First-principles data

| Compound | Space group | Theory | Elastic stiffness c44 [GPa] | Isotropic Poisson ratio (VRH) | Longitudinal wave speed c$_{L}$ in a polycrystal [km/s] | Polycrystalline transverse sound velocity [km/s] | Debye temperature (elastic) [K] |
|---|---|---|---|---|---|---|---|
| Mn$_{6}$CN$_{2}$ | P$\bar{3}$1m | PBEsol | 133.0 | 0.308 | 7.352 | 3.874 | 612.8 |